First-principles data

Formula	Space group	Theory	Result
In4RbI5	I4/m, #87	r²SCAN+rVV10	m* of holes parallel to the (001) plane 0.76 m₀; hole effective mass along the c axis 0.29 m₀
Cr5P4O16	P-1, #2	r²SCAN+U	hole effective mass at 7° from the normal to the bc plane 43 m₀
Na2Sn(OH)6	R-3	r²SCAN+rVV10	m* of holes parallel to the (001) plane 7.2 m₀; hole effective mass along the c axis 11 m₀
PdLiNaSe2	Cmc21, #36	r2SCAN meta-GGA	m*h,b 0.99 m₀; hole effective mass along the c axis 1.2 m₀; hole effective mass along a 1.5 m₀
ScAuO3	Cmmm, #65	r2SCAN meta-GGA	hole effective mass along a 1.3 m₀; m*h,b 2.5 m₀; hole effective mass along the c axis 5.3 m₀
LuLi3As2	P-3m1, #164	r2SCAN meta-GGA	m* of holes parallel to the (001) plane 0.96 m₀; hole effective mass along the c axis 0.13 m₀
BeGeSb2	I-42d	r²SCAN+rVV10	m* of holes parallel to the (001) plane 0.23 m₀; hole effective mass along the c axis 0.25 m₀
IrAc2K2O7	R-3c, #167	r2SCAN meta-GGA	m* of holes parallel to the (001) plane 4.0 m₀; hole effective mass along the c axis 4.0 m₀
RePaCo2O8	Cmmm, #65	r²SCAN+U	hole effective mass along the c axis 2.5 m₀; hole effective mass along a 2.7 m₀; m*h,b 9.0 m₀
CdKRb2Br5	I4/mcm, #140	r²SCAN+rVV10	m* of holes parallel to the (001) plane 3.9 m₀; hole effective mass along the c axis 7.9 m₀
Co3Rb2Se4	Fmmm, #69	r²SCAN+rVV10	m*h,b 4.1 m₀; hole effective mass along a 5.6 m₀
C7H12AgN5S3	P-1	r²SCAN+rVV10	hole effective mass mh* at 4° from [100] 1.9 m₀; hole effective mass at 5° from the normal to the ac plane 13 m₀
AuRb4Cl3	Cmmm, #65	r²SCAN+rVV10	hole effective mass along the c axis 1.1 m₀; m*h,b 28 m₀
Pu2ZnCuO8	Cmmm, #65	r2SCAN meta-GGA	hole effective mass along the c axis 0.97 m₀; m*h,b 11 m₀; hole effective mass along a 15 m₀
Ca2LaCuSe4	Cmcm	r²SCAN+rVV10	hole effective mass along the c axis 0.43 m₀; m*h,b 1.9 m₀; hole effective mass along a 2.0 m₀
MoMnN2	Pbcm, #57	r2SCAN meta-GGA	m*h,b 1.6 m₀; hole effective mass along a 2.0 m₀; hole effective mass along the c axis 3.0 m₀